First-principles data

film of BaO(100) on VFeSb(100), coincidence cell 2; r2SCAN+rVV10 with HSE06 band edges; hole barrier from BaO into VFeSb -1.68 eV; electron barrier from VFeSb into BaO 0.101 eV
hexagonal Co(0001)/CuCrO₂(11̄02) junction; r2SCAN+rVV10; shortest interatomic distance across the interface 1.98 angstrom; interfacial dipole 0.780 eV
GaSe(0001) (P6₃/mmc)/CuGaS₂(101) junction; r2SCAN+rVV10; ideal work of separation (W_sep) 0.222 J m⁻²; shortest interatomic distance across the interface 3.26 angstrom; interfacial dipole -0.121 eV
film of CoO(100) on CoCr₂O₄(100); r2SCAN+rVV10 with HSE06 band edges; hole barrier from CoO into CoCr₂O₄ 0.348 eV; electron barrier from CoCr₂O₄ into CoO 0.107 eV